PET-MAD-S 1.6 (machine-learned potential) predicts that neutral interstitial H (H_i) in SnS2 (tin sulfide) (space group I-42d) (30-atom supercell, Sn-rich conditions) (remark: doubtful: it relaxed to a cell whose proportions differ from the given one's by over 8%) has a defect formation energy of 0.07 eV. PBE+D3(BJ) gives a neutral W vacancy (VW) (site 1 of 4) in ordered WS0.75Se1.25 (space group P3m1) (36-atom cell, chemical potentials of the pure elements) a defect formation energy of 5.29 eV. DFT (PBEsol) gives a neutral Cd-on-Te antisite in Cd3ZnS2Te2 (space group Cmm2) (32-atom cell, from the pure elements) a defect formation energy of 1.90 eV. PET-OMat-S (machine-learned potential) predicts that a neutral Te vacancy (VTe) (site 3 of 4) in BiSb3Se2Te4 (space group Cm) (30-atom cell, chemical potentials of the pure elements) (remark: doubtful: it includes the strain energy of another functional's geometry) has a defect formation energy of 1.16 eV. DFT (PBEsol) gives a neutral Cd-on-Mg antisite in MgAg2Cd (space group Fm-3m) (32-atom cell, from the pure elements) a defect formation energy of 0.47 eV. r2SCAN+D3(BJ)-ATM predicts that neutral antisite Te on the Se sublattice (TeSe) (site 1 of 2) in a sheet of MoSeTe (36-atom cell, chemical potentials of the pure elements) (remark: doubtful: it includes the strain energy of another functional's geometry) has a defect formation energy of 0.47 eV. DFT (PBE) gives a neutral In vacancy (VIn) in Y2InN3 (yttrium indium nitride) (space group Immm) (30-atom cell, chemical potentials of the pure elements) a defect formation energy of 4.48 eV. MACE-MPA-0+D3(BJ) (machine-learned potential) predicts that a neutral S vacancy (VS) (site 3 of 4) in WMoS2Se2 (space group P1) (24-atom cell, chemical potentials of the pure elements) has a defect formation energy of 3.33 eV.